{"formula": "LaIr3Ge2", "sg": "No. 191", "case": "neutral La vacancy (VLa), 36-atom supercell, referenced to the pure elements", "xc": "GGA-PBEsol", "energy of formation [eV]": 4.67}
{"formula": "Ni4TiSiO8", "sg": "F-43m", "xc": "PBE+U", "largest atomic spin magnetic moment [μ_B]": 1.788}
{"formula": "L12 Pd3Sn", "case": "(111) surface plane, film thickness 11.5 Å", "xc": "LDA", "remark": "doubtful: it includes the strain energy of another functional's geometry", "specific surface energy [J/m^2]": 1.56}
{"formula": "wurtzite aluminum nitride", "xc": "GGA-PBEsol", "calculated VBM–CBM gap [eV]": 4.08, "experimental value": "band gap = 5.9 eV (hexagonal, 293 K)"}
{"formula": "TiZr2N3", "sg": "P-3m1", "case": "(10-10) surface, 11.0 Å film", "xc": "GGA-PBE", "electron work function [eV]": 3.59}
{"formula": "GeSi2N4", "sg": "No. 160", "xc": "r2SCANh", "calculated largest spacing between adjacent energy levels near the Fermi level [eV]": 3.900, "calculated electronic gap between occupied and empty levels [eV]": 3.900}
{"formula": "HfZrSn2S4Se4", "sg": "C2/m", "case": "N substituting for S (next to 2 Sn and 1 Zr), 8.33% N", "xc": "GGA-PBEsol", "calculated electronic gap between occupied and empty levels [eV]": 0.000}
{"formula": "ordered W0.5Mo0.5Te2", "sg": "No. 51", "case": "sheet, 1 monolayer", "xc": "LDA", "calculated min. direct gap [eV]": 1.103}
{"formula": "AlTaO4", "sg": "C2/m", "xc": "HSE03", "calculated min. direct gap [eV]": 5.849}
{"formula": "YTaO4 (yttrium tantalate)", "sg": "No. 4", "case": "neutral Ta on the Y site (TaY), 24-atom supercell", "xc": "r²SCAN", "calculated largest spacing between adjacent energy levels near the Fermi level [eV]": 3.811, "calculated electronic gap between occupied and empty levels [eV]": 0.068, "experimental value": "undoped YTaO4 (phase not stated): optical gap = 5.0 eV (luminescence excitation spectrum)"}
{"formula": "ordered Cs0.75K0.25Cl", "sg": "No. 229", "xc": "GGA-PBE", "incompressibility [GPa]": 15}
{"formula": "In2GaP3", "sg": "No. 44", "xc": "PET-OMat-S (machine-learned potential)", "volume [Å³/atom]": 24.5}
{"formula": "FeNiHfTiO6", "sg": "R3", "xc": "CHGNet 0.3.0 (machine-learned potential)", "Hill shear modulus [GPa]": 40.85, "Young's modulus (Voigt–Reuss–Hill average) [GPa]": 110.8, "C11 [GPa]": 215.6, "C12 [GPa]": 128.5, "C13 [GPa]": 88.16, "C33 [GPa]": 154.6}
{"formula": "orthorhombic barium iodide", "case": "(001) surface plane, film thickness 5.4 Å", "xc": "HSE06@PBE", "E_vac − E_VBM [eV]": 7.38}
{"formula": "HfSi2 (hafnium disilicide)", "sg": "No. 70", "case": "(100) surface plane, film thickness 3.8 Å", "xc": "GGA-PBEsol", "density of electronic states g(E) within roughly 0.2 eV on either side of the Fermi level [states/eV per atom]": 0.525}
{"formula": "Ge5Si", "sg": "No. 4", "case": "Mn-on-Si substitution (MnSi), 1 in every 4 substituted", "xc": "GGA-PBEsol", "calculated electronic gap between occupied and empty levels [eV]": 0.000}